PW6B95-D3(BJ)//ωB97X-D3(BJ) gives the O-atom transfer Ni(CO)₃(g) + N₂O(g) → NiO(CO)₃(g) + N₂(g) (remark: the same calculation in ωB97M-V missed its lab check on transition metals' reaction enthalpies; a species has a lower, rearranged form) an enthalpy change of the reaction at 298 K of 0.9 kJ/mol.
r2SCAN-D4//ωB97X-D3(BJ) gives the gas-phase conversion of SnCl₂ to Sn(SiH₃)Cl via silylation by Si₂H₆ with release of SiH₃Cl (remark: not checked against measurements) an enthalpy change of the reaction at 298 K of 52.3 kJ/mol.
ωB97M-V//PBE0-D3(BJ) gives the gas-phase reaction CrCp2 + HF → CrCpF + CpH (remark: not checked against measurements; a ground state's spin is unsure) a reaction enthalpy ΔHr at T = 298 K of 45.9 kJ/mol, a Gibbs free energy change of the reaction at 298 K and 1 bar of 28 kJ/mol, a Gibbs free energy change of the reaction at 500 K and 1 bar of 16 kJ/mol and a Gibbs free energy change of the reaction at 700 K and 1 bar of 4 kJ/mol.
PBE0-D3(BJ) gives the gas-phase reaction AlCl2(NHEt) → AlHCl2 + HN=CHMe (remark: not checked against measurements) a reaction enthalpy ΔHr at T = 298 K of 187.8 kJ/mol and a ΔS(298 K, 1 bar) for the reaction of 159 J/(mol K).
ωB97M-V//ωB97X-D3(BJ) gives the gas-phase silylation Al(CH3CH(CH3)O)(CH3)2 + SiH4 → Al(SiH3)(CH3)2 + CH3CH(CH3)OH (remark: not checked against measurements) an enthalpy change of the reaction at 298 K of 150.3 kJ/mol, a molar Gibbs energy change on reaction at 100 °C and a pressure of 1 bar of 135.8 kJ/mol, a molar Gibbs energy change on reaction at 200 °C and a pressure of 1 bar of 131.3 kJ/mol, a molar Gibbs energy change on reaction at 300 °C and a pressure of 1 bar of 126.6 kJ/mol and a molar Gibbs energy change on reaction at 400 °C and a pressure of 1 bar of 121.9 kJ/mol.
ωB97M(2)//PBE0-D3(BJ) gives the gas-phase reaction Si(NMe2)(OMe)3 → SiH(OMe)3 + MeN=CH2 (remark: not checked against measurements) a reaction enthalpy ΔHr at T = 298 K of 167.1 kJ/mol.
CCSD(T)//PBE0-D3(BJ) gives the gas-phase reaction La(NHtBu)3 → La(NH2)(NHtBu)2 + Me2C=CH2 (remark: not checked against measurements) a reaction enthalpy ΔHr at T = 298 K of 68.8 kJ/mol.
ωB97M(2)//PBE0-D3(BJ) gives the gas-phase reaction Al(OtBu)3 + NH3 → Al(NH2)(OtBu)2 + tBuOH (remark: not checked against measurements) a reaction enthalpy ΔHr at T = 298 K of 51.1 kJ/mol.
r2SCAN-D4//PBE0-D3(BJ) gives the gas-phase reaction (CH3)2NNH2 → CH3NNH2 + CH3 (remark: not checked against measurements) a reaction enthalpy ΔrH at T = 298 K of 230.1 kJ/mol.
r2SCAN-D4//ωB97X-D3(BJ) gives the gas-phase silylation NbCl5 + SiHCl3 → Nb(SiCl3)Cl4 + HCl (remark: not checked against measurements) an enthalpy change of the reaction at 298 K of 107.8 kJ/mol.
r2SCAN-D4//PBE0-D3(BJ) predicts that the gas-phase reaction Ru(EtCp)(dmpd) + H2O → Ru(EtCp)(OH) + Hdmpd (dmpd: 2,4-dimethylpentadienyl) (remark: not checked against measurements) has a reaction enthalpy ΔHr at T = 298 K of 179.1 kJ/mol.
r2SCAN+rVV10//PBE0-D3(BJ) predicts that the gas-phase reaction BH2Br → BHBr + H (remark: not checked against measurements) has a reaction enthalpy ΔrH at T = 298 K of 413.8 kJ/mol.
rev-vdW-DF2//PBE0-D3(BJ) gives the gas-phase reaction WCl6 → WCl5 + Cl (remark: spin-orbit coupling is treated only roughly) a reaction enthalpy ΔrH at T = 298 K of 258.3 kJ/mol.
PW6B95-D3(BJ)//ωB97X-D3(BJ) predicts that the gas-phase protolysis Ru(C2H5)Cp(CO)2 + CH3CH(CH3)OH → Ru(CH3CH(CH3)O)Cp(CO)2 + C2H6 (remark: the same calculation in ωB97M-V missed its lab check on transition metals' reaction enthalpies) has an enthalpy change of the reaction at 298 K of 7.4 kJ/mol.
CCSD(T)//ωB97X-D3(BJ) predicts that the homogeneous gas reaction SnCl₄ + SiF₂ → Sn(SiClF₂)Cl₃ (bond insertion) has an enthalpy change of the reaction at 298 K of -169.0 kJ/mol.
ωB97M(2)//PBE0-D3(BJ) predicts that the gas-phase reaction Te(NEtMe)2 + H2O → Te(NEtMe)(OH) + HNEtMe (remark: not checked against measurements) has a reaction enthalpy ΔHr at T = 298 K of 4.2 kJ/mol.
ωB97M-V//PBE0-D3(BJ) gives the gas-phase reaction ZnCl(StBu) → ZnCl(SH) + Me2C=CH2 (remark: not checked against measurements) a reaction enthalpy ΔHr at T = 298 K of 67.8 kJ/mol, a Gibbs free energy change of the reaction at 298 K and 1 bar of 15 kJ/mol, a Gibbs free energy change of the reaction at 500 K and 1 bar of -22 kJ/mol and a Gibbs free energy change of the reaction at 700 K and 1 bar of -59 kJ/mol.
r2SCAN-D4//PBE0-D3(BJ) predicts that the gas-phase reaction TeH(OMe) → Te + MeOH (remark: not checked against measurements; spin-orbit coupling is treated only roughly) has a reaction enthalpy ΔHr at T = 298 K of 47.3 kJ/mol.
PBE0-D3(BJ) gives the gas-phase reaction TeCl2 + H2O → TeCl(OH) + HCl (remark: not checked against measurements) a reaction enthalpy ΔHr at T = 298 K of 49.5 kJ/mol and a ΔS(298 K, 1 bar) for the reaction of 2 J/(mol K).
r2SCAN+rVV10//PBE0-D3(BJ) gives the gas-phase reaction Si(CH3)3(OC(CF3)(CHC(CF3)(O))) → Si(CH3)3(OC(CF3)(CHCO)) + CF3 (remark: not checked against measurements) a reaction enthalpy ΔrH at T = 298 K of 313.5 kJ/mol.
PBE0-D3(BJ)//ωB97X-D3(BJ) gives the gas-phase reaction MoOCl4 + Si(OH)2(OSiH3)2 → MoO(OSi(OH)(OSiH3)2)Cl3 + HCl (second reactant: a molecular model of a geminal silanol; surface modeled: silica) (remark: not checked against measurements; the new group bends back onto the metal, which a surface may not allow) an enthalpy change of the reaction at 298 K of -31.6 kJ/mol.
r2SCAN-D4//ωB97X-D3(BJ) predicts that the gas-phase silylation ZrCl4 + SiHCl3 → Zr(SiCl3)Cl3 + HCl (remark: not checked against measurements) has an enthalpy change of the reaction at 298 K of 192.3 kJ/mol.
ωB97M(2)//PBE0-D3(BJ) predicts that the gas-phase reaction ZnHPh → Zn + C6H6 (remark: not checked against measurements) has a reaction enthalpy ΔHr at T = 298 K of -28.9 kJ/mol.
CCSD(T)//ωB97X-D3(BJ) gives the metathesis reaction Al(C₂H₅)₃ + Si₂H₆ → AlH(C₂H₅)₂ + CH₃CH₂SiH₂SiH₃ in the gas phase (remark: not checked against measurements) an enthalpy change of the reaction at 298 K of -1.9 kJ/mol.
optB88-vdW//PBE0-D3(BJ) predicts that the gas-phase reaction CoCp2 → CoCp + Cp (remark: not checked against measurements; a ground state's spin is unsure) has a reaction enthalpy ΔrH at T = 298 K of 391.9 kJ/mol.
PW6B95-D3(BJ)//ωB97X-D3(BJ) gives the gas-phase ligand exchange Ir(CH2CHCHCH2)Cp + AlH3 → IrH(CH2CHCHCH2) + AlH2Cp (remark: not checked against measurements) an enthalpy change of the reaction at 298 K of 153.7 kJ/mol.
rev-vdW-DF2//PBE0-D3(BJ) predicts that the gas-phase reaction Al(EtCp)Cl2 → AlHCl2 + cyclo[C(CHCH3)CHCHCHCH] (remark: not checked against measurements) has a reaction enthalpy ΔrH at T = 298 K of 163.0 kJ/mol.
r2SCAN-D4//PBE0-D3(BJ) predicts that the gas-phase reaction ReO3(OiPr) → ReO3H + Me2CO (remark: not checked against measurements) has a reaction enthalpy ΔHr at T = 298 K of 143.4 kJ/mol.
PW6B95-D3(BJ)//ωB97X-D3(BJ) predicts that the gas-phase abstraction SiH(CH3)3 + H → SiH(CH2)(CH3)2 + H2 has an enthalpy change of the reaction at 298 K of -9.5 kJ/mol.
CCSD(T)//ωB97X-D3(BJ) gives the gas-phase conversion of MoO₂I₂ to MoO₂(SiH₃)I via silylation by Si₂H₆ with release of SiH₃I (remark: not checked against measurements; a species has a lower, rearranged form) an enthalpy change of the reaction at 298 K of 41.5 kJ/mol.
RPBE//PBE0-D3(BJ) gives the gas-phase reaction CH2CHI → C2H2 + HI (remark: not checked against measurements) a reaction enthalpy ΔrH at T = 298 K of 125.7 kJ/mol.
CCSD(T)//ωB97X-D3(BJ) gives the metathesis reaction TiF₄ + SiH(CH₃)₃ → TiHF₃ + SiF(CH₃)₃ in the gas phase (remark: not checked against measurements) an enthalpy change of the reaction at 298 K of 39.6 kJ/mol.